Calculations on orthorhombic ordered Hf0.5Ti0.5O2 (Pmmm) (uniaxial strain ∥ [010]: +1.5%) with PBE yield a hole effective mass (harmonic mean over directions) of 2.578 m₀, a strain energy per atom of 2.856 meV per atom and a uniaxial stress (tension positive) of 5.458 GPa.
With PBE, we obtain for cubic PbHfO3 (Pm-3m) (using the PbTiO3 cell parameters) a hole effective mass (harmonic mean over directions) of 0.407 m₀.
With PBE, we obtain for monoclinic Ga2B3N3P2 (Cm) (at p = 5 GPa) a hole effective mass (harmonic mean over directions) of 0.372 m₀.
Calculations on monoclinic Mg3Zn3Al4N8 (C2) (uniaxial strain ∥ [010]: -1.5%) with PBEsol (remark: doubtful) yield a hole effective mass (harmonic mean over directions) of 1.146 m₀.
Calculations on a nanosheet of GeSnS2Se2 (-1.2% equibiaxial in-plane strain) with PBE+D3(BJ) (remark: doubtful: the gap is so narrow that the bands may be inverted) yield a hole effective mass (harmonic mean over directions) of 0.341 m₀.
Calculations on orthorhombic Pb2ZrTiO6 (Pmm2) with PBEsol (remark: doubtful) yield a hole effective mass (harmonic mean over directions) of 0.517 m₀.
With r2SCAN, we obtain for SiO2 (C2) (remark: doubtful) a hole effective mass (harmonic mean over directions) of 4.629 m₀.
With PBE, we obtain for ZrO2 (Pca21) (-0.8% uniaxial strain along [001]) a hole effective mass (harmonic mean over directions) of 1.915 m₀, a strain energy per atom of 0.782 meV per atom and a uniaxial stress (tension positive) of -2.485 GPa.